DFT results

| Crystal | Space group | Method | Bulk elastic modulus [GPa] |
|---|---|---|---|
| Y2ClF | R3m | PET-MAD-S 1.6 (machine-learned potential) | 53 |
| SiGe3 | P-4m2 | PBEsol | 75 |
| InAl3O6 | Cm | SevenNet-l3i5 (machine-learned potential) | 160 |
| KH2P | P2_1/m | MACE-MPA-0+D3(BJ) (machine-learned potential) | 22 |
| WPI | P6_3mc | PBE+D3(BJ) | 76 |
| LaRbF4 | R-3m | PBEsol+D3(BJ) | 50 |
| Al3Ga3Pt3PdLa2 | P3m1 | PET-MAD-S 1.6 (machine-learned potential) | 105 |
| Zn10S6Te3Se | P1 | Stillinger-Weber (force field) | 85 |